Calculated properties

With r2SCAN+rVV10, we obtain for hexagonal samarium(0001) covered by rhombohedral PtCoO<sub>2</sub>(01-12) a work of separation W<sub>sep</sub> of 4.07 J/m², a shortest interatomic distance across the interface of 2.16 Å and a contact potential of 1.63 eV. Calculations on hexagonal ruthenium(0001) covered by hexagonal Ti<sub>2</sub>AlC(0001) with r2SCAN+rVV10 yield a work of separation W<sub>sep</sub> of 5.53 J/m², a shortest interatomic distance across the interface of 2.45 Å and a contact potential of -0.325 eV. Calculations on cubic copper(111) covered by hexagonal zirconium diboride (11-20), coincidence cell 4 with r2SCAN+rVV10 yield a work of separation W<sub>sep</sub> of 3.68 J/m², a shortest interatomic distance across the interface of 2.09 Å and a contact potential of -0.829 eV. With r2SCAN+rVV10, we obtain for orthorhombic calcium stannate (010) covered by cubic boron nitride (100) a work of separation W<sub>sep</sub> of 2.80 J/m², a shortest interatomic distance across the interface of 1.39 Å and an interface dipole potential of 0.544 eV. With r2SCAN+rVV10, we obtain for cubic titanium carbide (100) covered by cubic lithium(100) a work of separation W<sub>sep</sub> of 1.64 J/m², a shortest interatomic distance across the interface of 2.04 Å and a contact potential of -1.48 eV. With r2SCAN+rVV10, we obtain for trigonal aluminum phosphate (0001) covered by hexagonal Y<sub>5</sub>Si<sub>3</sub>(0001) (remark: this method failed a lab check: work of separation) a work of separation W<sub>sep</sub> of 2.66 J/m². Calculations on cubic aluminum antimonide (100) covered by cubic tantalum carbide (100) with r2SCAN+rVV10 (remark: this method failed a lab check: work of separation) yield a work of separation W<sub>sep</sub> of 1.40 J/m². Calculations on tetragonal tungsten trioxide (001) covered by tetragonal calcium tungstate (001) with r2SCAN+rVV10 yield a work of separation W<sub>sep</sub> of 0.690 J/m², a shortest interatomic distance across the interface of 2.23 Å and an interface dipole potential of -0.681 eV. With r2SCAN+rVV10, we obtain for R3m NiS(02-21) on F-43m InP(110) (remark: this method failed a lab check: work of separation) a work of separation W<sub>sep</sub> of 1.00 J/m². Calculations on tetragonal barium orthoplumbate (001) covered by cubic beryllium telluride (110) with r2SCAN+rVV10 yield a work of separation W<sub>sep</sub> of 0.620 J/m², a shortest interatomic distance across the interface of 1.45 Å and an interface dipole potential of 2.04 eV. Calculations on cubic magnesium sulfide (100) covered by hexagonal NbAu<sub>2</sub>(11-20) with r2SCAN+rVV10 (remark: this method failed a lab check: work of separation) yield a work of separation W<sub>sep</sub> of 1.19 J/m². Calculations on cubic lithium bromide (110) covered by cubic ruthenium monosilicide (110) with r2SCAN+rVV10 yield a work of separation W<sub>sep</sub> of 0.525 J/m², a shortest interatomic distance across the interface of 2.68 Å and an interface dipole potential of 1.05 eV. With r2SCAN+rVV10, we obtain for Cmcm V2B3(010) on C2/m Sr2Ru3O10(110) a work of separation W<sub>sep</sub> of 5.44 J/m², a shortest interatomic distance across the interface of 1.69 Å and a contact potential of -1.13 eV. With r2SCAN+rVV10, we obtain for monoclinic yttrium orthosilicate (10-1) covered by tantalum nitride (10-10) (P-6m2) (remark: this method failed a lab check: work of separation) a work of separation W<sub>sep</sub> of 0.967 J/m². With r2SCAN+rVV10, we obtain for lithium niobate-structured lithium tantalate (10−10) with a molybdenum(110) overlayer (remark: this method failed a lab check: a work of adhesion's change between two substrates) a work of separation W<sub>sep</sub> of 1.79 J/m², a work of adhesion W<sub>ad</sub> (at most 2γ_metal) of 1.79 J/m² and a contact angle (CA) of 118 deg. Calculations on orthorhombic neodymium(III) sulfide (101) covered by cubic gallium arsenide (110) with r2SCAN+rVV10 yield a work of separation W<sub>sep</sub> of 0.625 J/m², a shortest interatomic distance across the interface of 2.38 Å and an interface dipole potential of 0.662 eV.